According to SG4, a neutral vacant niobium site (VNb) in Zr-Nb compound Zr2Nb in P4/nmm (supercell size: 24 atoms, chemical potential limit: Nb-rich) (remark: doubtful: it includes the strain energy of another functional's geometry) has a defect formation energy of 2.4 eV.
According to PBEsol, a neutral Te vacancy in Cs2TeCl4I2 in I4/m (36-atom cell, from the pure elements) has a defect formation energy of 3.4 eV.
According to HSE06, a neutral In vacancy (site 1 of 2) in In2Ga3Al3Sb8 in P1 (32-atom cell, from the pure elements) (remark: doubtful: it includes the strain energy of another functional's geometry) has a defect formation energy of 3.1 eV.
At the HSE06 level, a neutral Ti vacancy (site 1 of 2) in Ti4GaC2S in P-6m2 (32-atom cell, from the pure elements) (remark: doubtful: it includes the strain energy of another functional's geometry) shows a defect formation energy of 4.9 eV.
At the r2SCAN level, a neutral vacant silicon site (VSi) (5-fold site) in strontium copper zinc silicide (Sr2Cu4ZnSi3) in P-4m2 (vs. pure elements, 30 atoms/cell) shows a defect formation energy of 1.3 eV.
At the PBEsol level, a neutral vacant hydrogen site (VH) (1-fold site) in rubidium manganese hydride (Rb3MnH5) in I4/mcm (vs. pure elements, 36 atoms/cell) (remark: not the ground state) shows a defect formation energy of 1.1 eV.
At the r2SCAN level, a neutral vacant oxygen site (VO) (site 2 of 9) in yttrium zirconium oxide (YZr4O9) in P1 (vs. pure elements, 28 atoms/cell) shows a defect formation energy of 5.7 eV.
According to MACE-MPA-0 (machine-learned potential), a neutral palladium antisite on the aluminum site (PdAl) in Pd-Al compound Pd7Al in Fm-3m (supercell size: 32 atoms, chemical potential limit: Al-rich) has a defect formation energy of 2.8 eV.